## tantalum gallium nitride (Ta<sub>2</sub>GaN) [P6<sub>3</sub>/mmc]
DFT (r2SCAN) results
computed band gap: 0.0 eV